Computed values

Compound  Symmetry  Method  Formation energy referenced to the Cm phases of InGa₃P₄ and InAl₃P₄ [meV atom⁻¹]
Ga₂AlInP₄  Cm  SevenNet-l3i5 (machine-learned potential)  -3.631